crystal; symmetry; system; theory; remark; result
Zr2FeRh; P4/mmm; -; MACE-MPA-0 (machine-learned potential); -; "isotropic shear modulus μ (Hill approximation) 42.89 GPa; Young's modulus (Voigt–Reuss–Hill average) 116.8 GPa; total energy with respect to the Cmmm structure -12.25 meV per atom; VRH Poisson's ratio 0.361; longitudinal wave velocity of the polycrystalline aggregate 4.858 km s⁻¹; speed of sound (shear waves, polycrystal) 2.263 km s⁻¹"
Rh₃Ni; R3̄m; -; TM; doubtful: it includes the strain energy of another functional's geometry; E_form 0.05 eV per atom
Zr₄GaB; P4/mcc; -; PET-OMAD-S (machine-learned potential); -; "isotropic shear modulus μ (Hill approximation) 44.81 GPa; Young's modulus (Voigt–Reuss–Hill average) 117.5 GPa; C11 152.8 GPa; C12 83.17 GPa; C13 84.54 GPa; C33 127.8 GPa"
SrAlB2O6; R-3; -; PBEsol; -; E_form -2.62 eV per atom
K₃VTe₄; I4̄3m; -; PBEsol; -; volume 36.1 Å^3/atom
Al4As3Sb; R3m; +1% uniaxial strain along [0001]; LAK; -; "directional harmonic mean hole mass ⟨1/mh*⟩⁻¹ 0.280 m₀; E(ε) − E(0) 1.023 meV per atom; σ (uniaxial, tension positive) 1.300 GPa"
Li₂HgSiS₂Se₂; Fmm2; -; HSE06; -; "unit-cell parameter a 7.876 Å; b-axis lattice constant 8.041 Å; lattice parameter c 11.25 Å; calculated density 4.331 g/cm³; average nearest-neighbor distance 2.300 Å"
KHCl2; R-3m; -; rev-vdW-DF2; -; computed smallest valence-to-conduction band gap at the same k-point 5.257 eV
Sc₂TiSbO₆; R3; -; LDA; -; total magnetic moment per atom 0.09 μB per atom
Ni₃AgIn₄; Im3̄m; sheared by +0.75% between the [001] and [110] axes; r2SCAN; -; "average nearest-neighbor distance 2.757 Å; shortest Ag–X distance (X in the first shell) 2.757 Å; maximum first-shell bond length around silver 2.777 Å"
Y3Cu4Al2; C2/m; -; LDA; -; lowest ω_opt(Γ) (< 0 if imaginary) 79.90 1/cm
CrIr₃; P6₃/mmc; -; r2SCAN; doubtful; volume 13.7 Å^3/atom
MgIn2SeSTe2; Pc; -; MACE-MPA-0+D3(BJ) (machine-learned potential); -; "speed of sound (shear waves, polycrystal) 1.696 km s⁻¹; Debye temperature from elastic constants 180.4 K"
ScInO₃; P2/m; -; HSE06; doubtful: it includes the strain energy of another functional's geometry; E_form -2.41 eV per atom
Pd₅Sn; Pmmn; -; PET-OMAD-S (machine-learned potential); -; volume 15.2 Å^3/atom
Ba₂In; P6̄2m; -; WC; -; "C11 23.65 GPa; C12 24.89 GPa; C13 16.44 GPa; C33 30.64 GPa; C44 13.11 GPa"